Task: estimate the rev-vdW-DF2 result for Si2H6* dissociation to SiH3SiH2* and H* on Mo/Si-terminated t-MoSi2(110) (remark: this method missed its lab check; it probably has a faster way to split).
Answer: energy of the transition state relative to the gas-phase reactant -1.32 eV

Q: What does RPBE on rescaled PBEsol geometries give for a free-standing 0.59 nm diameter [100] nanowire of Co (Fm-3m) (9 atoms per repeat)?
A: The largest atomic magnetic moment is 2.00 μB, the lowest atomic magnetic moment (negative if opposed to the largest) is 1.70 μB and the net sum of the atomic magnetic moments (per 9-atom cell) is 17.18 μB.

Task: estimate the PBEsol ΔSCF on r2SCAN+rVV10 geometries result for an O atom (bonded to H, and to 3 Mo of the surface) of intact adsorbed OH on adsorbate-free Mo (110) facet (surface concentration Γ = 0.89 nm⁻²).
Answer: core-level O 1s binding energy (from the Fermi level, calibrated to one measured line) 532.51 eV

Task: estimate the PBEsol ΔSCF on r2SCAN geometries result for the Cu interstitial in monoclinic hafnia (No. 14) (charge +1, atom: Cu with 4 O at 1.91 to 2.44 Å and 4 Hf at 2.57 to 2.84 Å, part of the defect) (remark: such values missed their lab check, which had only other elements).
Answer: core-level Cu 2p binding-energy shift (relative to Cu on Hf's site at charge -3) 3.12 eV

Task: estimate the LC-ωPBE-D3(BJ)/SMD//B3LYP-D4 with no outer waters result for the aqueous conversion of [Hg(C2H3N3)(H2O)5]²⁺ (octahedral, singlet, ligand bound by 1 ring N, protonated at ring N) to [Hg(C2H3N3)(H2O)4]²⁺ (trigonal bipyramidal, singlet, ligand bound by 1 ring N, protonated at ring N) (balanced by liquid water; ligand, in any protonation state: 1,2,4-triazole) (remark: not checked against measurements).
Answer: standard Gibbs energy change at 25 °C -5.4 kJ/mol

Task: estimate the r2SCAN result for an O atom (bonded to 1 Ga and 3 Zn; 2.96 Å from the defect) at interstitial H (charge -1; as H on metal; nearest metals Zn at 1.7 Å, Zn at 1.7 Å, Zn at 2.8 Å, Ga at 2.8 Å and Zn at 3.1 Å) in amorphous Ga-Zn oxide (Ga:Zn = 1:2) (remark: not checked against measurements; a learned potential made the glass; usually not the lowest form at this charge; without the cell's charged background, about 0.2 eV higher per unit of positive charge; with the core hole its sign may differ).
Answer: initial-state O 1s binding-energy shift (relative to its element's mean in the defect-free film) -0.26 eV and initial-state O 1s binding-energy shift (relative to the same atom without the defect) 0.02 eV

Task: estimate the r2SCAN+rVV10 result for the etch step (*O)2SiF2 + H2O(g) + H2O(g) → (*O)SiF2(OH) + *OH + H2O(g) (H2O breaking the Si-O back bond, with a second H2O as the proton's relay; once the site has reacted with 1 HF) on amorphous SiO2 with 4.1 OH per nm² (at the Si that starts bonded to F at 1.57, F at 1.58, O at 1.60 and O at 1.61 Å, whose 1.61 Å bond breaks, 1.45 nm² cell) (remark: one patch of a glass that a learned potential made; one site of one small amorphous model; the surface is metastable, as it has a lower form).
Answer: highest occupied level of the slab (before the step, relative to vacuum) -8.03 eV, lowest unoccupied level of the slab (before the step, relative to vacuum) -1.70 eV and change in the cell's outward dipole (at the transition state, from the surface before the step) -0.47 e Å

Q: What does r2SCAN-D4/SMD//B3LYP-D4 with no outer waters and a literature proton hydration energy give for the aqueous half-reaction [CrF(H2O)5]²⁺ + e⁻ ⇌ [CrF(H2O)5]⁺ (remark: the same calculation in ωB97M-V/SMD missed its lab check; the method's mean absolute error on like measurements is 0.26 V)?
A: The standard reduction potential vs SHE is -0.62 V.

Q: What does ωB97M-V//ωB97X-D3(BJ) give for gaseous pyrazole?
A: The C 2p share of the orbital emptied by vertical ionization is 65 %, the N 2p share of the orbital emptied by vertical ionization is 34 % and the root-mean-square radius of the orbital emptied by vertical ionization is 1.5 Å.

Q: What does r2SCAN+rVV10 give for a rearranged configuration of the OH-covered amorphous InGaZnO4 surface after exchange of 1.7 OH groups per nm² for Br (1.16 nm² surface cell) (remark: from a provisional projection; one patch of a glass that a learned potential made)?
A: The mean ICOHP of the intact back bonds to O before the modification (surface Ga bonded to 1 Br of the added atoms) is -6.12 eV and the mean ICOHP of the intact back bonds to O after the modification (surface Ga bonded to 1 Br of the added atoms) is -6.09 eV.

Q: What does r2SCAN+rVV10 give for nonpolar orthorhombic Pbcn HfO2 co-doped with 3.12% Nb on the cation sublattice and 1.56% N on the anion sublattice (fully relaxed, single Hf31NbO63N SQS)?
A: The volume per cation site is 36.38 Å³.

Task: estimate the CCSD(T)//ωB97X-D3(BJ) result for gaseous WCl(NH2) (name: amidochlorotungsten) (remark: not checked against measurements).
Answer: anion vertical detachment energy 1.37 eV